DFT results

[PBEsol] PtSr3 (P6_322): volume = 40 Å^3/atom
[PET-MAD-S 1.6 (machine-learned potential)] Al8Hf3Nb (Cm), Ga-for-Al substitution (GaAl) (site 2 of 4), sublattice concentration 1/24: ΔE_sub = 0.1 eV
[HSE06] ordered AlP0.4As0.6 (100) surface (C2), 17.7 Å thick film: surface energy σ = 1.6 J/m²
[r2SCAN+D3(BJ)] Al2HfPd4Ti (P-6m2): theoretical band-gap energy = 0.0 eV
[HISS+SOC] PdSiTi (010) surface (Pnma), 7.5 Å thick film (remark: doubtful: it includes the strain energy of another functional's geometry): surface energy σ = 2.4 J/m²
[LDA] ordered Mg0.5Zn0.5Se (110) surface (I-42d), 8.2 Å thick film (remark: doubtful: it includes the strain energy of another functional's geometry): surface energy σ = 0.5 J/m²
[r2SCAN] K2Li2PbO4 (C2/m): unit-cell parameter a = 12.14 Å, lattice constant b = 3.377 Å, unit-cell parameter c = 6.301 Å
[vdW-DF3-opt1] AsCuPdSbSr (100) surface (P4/nmm), 4.5 Å thick film (remark: doubtful: it includes the strain energy of another functional's geometry): surface energy σ = 0.8 J/m²
[LDA] InRh8 (I4/mmm): volume = 14 Å^3/atom
[PBEsol+SOC] Al2Co3Ti5 (110) surface (P4/mmm), 4.0 Å thick film: total magnetic moment per atom = 0.1 μB per atom
[HSE06] Au2Ca2GaMg3 (010) surface (Cm), 4.4 Å thick film (remark: doubtful: it includes the strain energy of another functional's geometry): surface energy σ = 0.9 J/m²
[HISS] N4Sc2Zr3 (10-10) surface (P-3m1), 5.6 Å thick film: near-Fermi-level density of states (DOS, window half-width ≈ 0.2 eV) = 0.334 states/eV per atom
[HSE12s] Cl6LaNa3 (10-10) surface (R-3), 8.1 Å thick film: electron affinity (EA) = 2.1 eV
[MACE-MPA-0 (machine-learned potential)] FeGe4NiY2 (010) surface (Amm2), 8.2 Å thick film (remark: doubtful: the cells may differ in a second way, such as a distortion that only some of them made, so their differences needn't come from the stated change): surface energy σ = 1.2 J/m²
[PET-OMAD-S (machine-learned potential)] As5Ga6P (Pm), Zn-for-Ga substitution (ZnGa) (site 3 of 6), sublattice concentration 1/12: ΔE_sub = 0.5 eV
[revTPSS] alpha-cristobalite GeO2 (P4_12_12), neutral Ge vacancy (VGe), cell size N_atoms = 24: net μ_spin per cell = 4 Bohr magnetons, maximum atom-resolved spin moment = 0.806 Bohr magnetons
[PBEsol] Fe3NiPt2 (C2/m): volume = 13 Å^3/atom
[HSE06+D3] Ga3InSe2Te2 (Cm), free-standing 2D crystal, thickness 1 layer: mean NN distance = 2.548 Å, thickness between the outermost atoms = 5.170 Å, unit-cell parameter a = 3.976 Å, lattice constant b = 6.896 Å
[r2SCAN] AgCu4In (F-43m), neutral Cu vacancy (VCu), 24-atom supercell, referenced to the pure elements: formation energy = 0.8 eV
[HSE06] As2HfNi (001) surface (Pnma), 6.5 Å thick film: workfunction = 5.0 eV
[optB88-vdW] GeTiZr (I4/mmm): near-Fermi-level density of states (DOS, window half-width ≈ 0.2 eV) = 0.987 states/eV per atom
[HSE06] AlSb2Y6 (10-10) surface (P-62m), 7.1 Å thick film: theoretical band-gap energy = 0.0 eV
[PBEsol] NiSi (Pmmn), Au substituting for Si, 1 in 16: near-Fermi-level density of states (DOS, window half-width ≈ 0.4 eV) = 0.231 states/eV per atom
[HSE06] Ag2P4Sr3Zn2 (P-3m1), Te-for-P substitution (TeP) (3-fold site), sublattice concentration 1/12: near-Fermi-level density of states (DOS, window half-width ≈ 0.4 eV) = 0.206 states/eV per atom